Q: What does HSE06-D3(BJ)//r²SCAN+rVV10 with a ωB97M-V cluster correction give for the etch step (*Ge)SiH(OH)2 + H2O(g) → *GeH + SiH(OH)3(g) (H2O breaking the last Si-Ge back bond) on slab of Ge(111) whose top-layer atoms are each capped with one H (1.25 nm² cell) (remark: r2SCAN+rVV10 missed its lab check on barriers)?
A: The barrier height ΔE‡ above the adsorbed pre-reaction complex is 1.13 eV, the ΔE‡ measured from the separated reactants is 0.74 eV and the energy barrier for the back reaction from the adsorbed product complex is 1.75 eV.

Q: What does hybrid DFT (HSE06) give for Co on Y's site in cubic Y2O3 (space group Ia-3) (charge -2, spin 1, on the Y site with 6 O at a mean 2.28 Å, about C1 symmetry, nucleus: O with 1 Co at 2.01 Å and 3 Y at 2.23 to 2.30 Å, 2.01 Å from the atom with the most spin)?
A: The integrated p spin density inside the atomic PAW sphere is 0.010 electrons.

Q: What does hybrid DFT (HSE06) give for Au on Si's site next to In on Si's site in diamond cubic Si (space group Fd-3m) (charge +1, spin 1/2, about Cs symmetry, nucleus: Si with 3 Si at 2.33 to 2.37 Å and 1 Au at 2.43 Å, 4.15 Å from the atom with the most spin, mean of 2 alike) (remark: rough, as it's sensitive to the k-mesh; the isotropic part lacks core polarization)?
A: The ²⁹Si isotropic hf coupling (Axx + Ayy + Azz)/3 is -13.7 MHz and the b(²⁹Si) (A∥ = a + 2b) is -9.06 MHz.

Q: What does DFT (r2SCAN) give for a Zn atom (bonded to 4 O; 3.54 Å from the defect) at an O vacancy (charge 0; the missing O was bonded to 1 In and 2 Zn; nearest metals Zn at 1.7 Å, In at 1.8 Å, Zn at 2.4 Å, In at 3.5 Å and In at 3.5 Å) in amorphous In-Zn-O with In:Zn = 2:1 (remark: not checked against measurements; a learned potential made the glass; includes a lasting rearrangement of the glass; with the core hole its sign may differ)?
A: The Zn 1s XPS binding energy shift (initial-state approximation) referenced to the mean of all Zn sites in the defect-free film is -0.07 eV and the defect-induced initial-state shift in the Zn 1s binding energy of the same atom is 0.18 eV.

Q: What does hybrid DFT (HSE06) give for H_i in the interfacial region of GeO2 on Ge(110) (2.4 Å into the Ge from interface 2, bonded to 2 Ge at charge +1, bonded to 1 Ge at charge -1) (remark: one site in one model; this method missed its lab check)?
A: The disproportionation energy U_eff for 2 D^q → D^(q+1) + D^(q−1), q = 0 is -0.64 eV.

Q: What does ωB97M-V/SMD//B3LYP-D4 with no outer waters give for the aqueous equilibrium [WO4]²⁻ + C6H6O3 ⇌ [WO3(C6H5O3)(OH)]²⁻ (ligand, in any protonation state: maltolate) (remark: not checked against measurements, and ωB97M-V/SMD's mean absolute error on binding constants is 9.3 log units)?
A: The decadic logarithm of Keq at 25 °C is -2.6 and the standard molar Gibbs energy of reaction at 25 °C is 14.7 kJ/mol.

Task: estimate the r²SCAN+rVV10 result for one NH3 molecule in SiOₓ glass (x = 1.75, simulated as Si40O70) (at one cell's bottleneck, in a ring of 10 Si and 9 O atoms, centred 1.86 Å from the nearest atom of the undisturbed glass, closest contact H to O 2.09 Å) (remark: not checked against measurements; the glass is a bond-switching model; a lower path may be missing).
Answer: energy barrier for permeation from the gas phase to the highest saddle point on the most favourable path through the glass 0.49 eV, overall diffusion barrier along the optimal minimum-energy path (MEP) through the glass, referenced to the lowest-energy site 1.23 eV and zero-point energy correction to the permeation barrier 0.13 eV

Task: estimate the HISS result for a Si vacancy near the SiO2/4H-SiC(1-100) interface (1.0 Å into the 4H-SiC from interface 1, at a site bonded to 3 C + 1 O, Fermi level at the VBM of 4H-SiC, against Si) (remark: one site in one model; includes a wider rearrangement of the stack; its rebonding leaves an atom further out short of a bond; not checked against measurements).
Answer: formation energy for a defect charge of -4 20.96 eV

Q: What does PBEsol on HSE06 geometries give for the (Hf_{Si} + S_{O}) complex in quartz (silica) (space group P3221, trigonal) (charge +3, spin 1/2, about C1 symmetry, nucleus: O with 2 Si at 1.59 to 1.64 Å, 3.01 Å from the atom with the most spin)?
A: The ¹⁷O A_iso is -6.27 MHz, the axial component of the ¹⁷O hyperfine tensor, (A∥ − A_iso)/2 is -2.37 MHz, the quadrupolar coupling constant χ of oxygen-17 is -5.57 MHz and the Voronoi spin population of the atom is 0.015 electrons.

Task: estimate the PBEsol ΔSCF on r²SCAN+rVV10 geometries result for a C atom (bonded to 3 F, and to O of the surface) of intact adsorbed CF3 on (111) surface of iridium with 25% of its fcc hollows occupied by oxygen in a 2×2 superstructure (coverage 0.98 per nm²) (remark: not checked against measurements; a bond of the surface opens).
Answer: shift in C 1s core ionisation energy (binding energy plus adsorbate-free surface work function) relative to carbon attached to 4 H in CH4 gas 6.00 eV

Task: estimate the LC-ωPBE-D3(BJ)/SMD//B3LYP-D4 with no outer waters result for [MoO4]²⁻(aq) + H3PO4(aq) ⇌ [MoO3(HPO4)]²⁻(aq) + H2O (ligand, in any protonation state: phosphate) (remark: not checked against measurements, and ωB97M-V/SMD's mean absolute error on binding constants is 9.3 log units).
Answer: decadic logarithm of Keq at 25 °C 10.1

Q: What does hybrid DFT (HSE06) give for the (Nb_{Sn} + Zn_{Sn}) complex in rutile tin dioxide (space group P42/mnm, tetragonal) (charge +1, spin 1, about C1 symmetry, nucleus: Sn with 6 O at 2.02 to 2.21 Å, 3.69 Å from the atom with the most spin) (remark: the isotropic part lacks core polarization)?
A: The Fermi contact term of the ¹¹⁹Sn hyperfine interaction is 59.3 MHz and the anisotropic part (A∥ − a)/2 of the ¹¹⁹Sn hyperfine interaction is 3.08 MHz.